First-principles data

Pd$_5$AlI$_2$ (I4/mmm, #139) by DFT-r2SCAN -> shear elastic modulus 19 GPa, Young's modulus E 46 GPa
Cd3Te2S (P3m1) by DFT-r2SCAN -> calculated density 5.44 g/cm3, decomposition energy ΔE$_d$ (compound minus competing phases) 46 meV atom⁻¹, E$_{coh}$ per atom 2.39 eV atom⁻¹
Ca3MgTe4 (Cmmm) by DFT-r2SCAN -> mean atomic volume 31.0 Å3/atom
VMo$_7$ (P4/mmm, #123), (201) face by DFT-r2SCAN -> surface energy γ 3.28 J/m^2
Hf3O (Cmmm) by DFT-r2SCAN -> mean atomic volume 17.0 Å3/atom
KBa$_4$SiS$_4$ (Pban, #50), neutral $\mathrm{Va_{S}}$ by DFT-r2SCAN -> change in net spin moment caused by a single vacancy 0.97 μB
Zr$_2$Ta (P$\bar{3}$m1, #164) by DFT-r2SCAN -> calculated density 9.55 g/cm3, decomposition energy ΔE$_d$ (compound minus competing phases) 188 meV atom⁻¹, E$_{coh}$ per atom 6.26 eV atom⁻¹, density of states at the Fermi level 1.67 per eV per atom
Nb$_5$Ge$_3$B (P6$_3$/mcm, #193), (10$\bar{1}$0) face by DFT-r2SCAN -> surface energy γ 1.99 J/m^2